{"formula": "Ba2TeSe", "sg": "Pmmn", "case": "holes", "xc": "HSE06 with spin–orbit coupling", "peak τ-scaled power factor σS²/τ at 300 K under the constraint abs(S) ≥ 100 μV K⁻¹ [×10¹⁰ W/(m K² s)]": 8.1}
{"formula": "monoclinic Ga₃ScN₄", "sg": "No. 8", "case": "nitrogen 1s core state, reference: TiN, in space group 225", "xc": "r2SCAN", "VBM-referenced binding energy (BE) [eV]": 394.94, "core-level binding energy shift [eV]": -2.23, "ΔBE (initial-state contribution) [eV]": -3.01, "final-state relaxation component of ΔBE [eV]": 0.78}
{"formula": "Sr2(O2)F2", "sg": "C2/m", "xc": "r2SCAN", "calculated energy gap [eV]": 3.50}
{"formula": "tetragonal Cs₂N₃Br", "sg": "No. 127", "xc": "r²SCAN+rVV10", "Cs root mean square displacement (1D RMSD) at 0 K [angstrom]": 0.050, "N root mean square displacement (1D RMSD) at 0 K [angstrom]": 0.078, "Br root mean square displacement (1D RMSD) at 0 K [angstrom]": 0.057}
{"formula": "caoxite (CaC₂O₄·3H₂O)", "xc": "r²SCAN+rVV10", "Ca root mean square displacement (1D RMSD) at 0 K [angstrom]": 0.051, "H root mean square displacement (1D RMSD) at 0 K [angstrom]": 0.142, "C root mean square displacement (1D RMSD) at 0 K [angstrom]": 0.058, "O root mean square displacement (1D RMSD) at 0 K [angstrom]": 0.073}
{"formula": "tetragonal MgCu₂GeSe₄", "sg": "No. 121", "xc": "HSE06 with spin–orbit coupling", "relaxation-time-normalized electrical conductivity of the undoped crystal at 600 K [×10¹⁸ per Ω m s]": 5.5e-05, "relaxation-time-normalized electrical conductivity of the undoped crystal at 900 K [×10¹⁸ per Ω m s]": 0.0043}
{"formula": "rhombohedral La₈As₃SeS₄", "sg": "No. 166", "xc": "r2SCAN", "plasma frequency [eV]": 3.8, "⟨v_F²⟩^(1/2) [×10⁶ m/s]": 0.59, "spin-summed Fermi-level DOS [per eV per atom]": 0.44, "electron-phonon coupling strength": 0.30, "λ_tr": 0.35, "median phonon energy weighted by α_tr²F(ω)/ω [meV]": 14}
{"formula": "anorpiment (As₂S₃)", "sg": "No. 2", "xc": "r²SCAN+rVV10 and r²SCAN", "Fröhlich polaron constant α of conduction electrons": 0.718, "binding energy of the electron polaron [meV]": 25, "electron polaron effective mass [m_e]": 0.94, "hole Fröhlich coupling constant": 0.909, "hole polaron stabilization energy [meV]": 31, "polaron-renormalized hole effective mass [m_e]": 1.6}